{"compound": "SrHfP2", "space_group": "R-3m", "method": "LAK", "density of states N(E) averaged over approximately E_F ± 0.2 eV [states/eV per atom]": 0.077}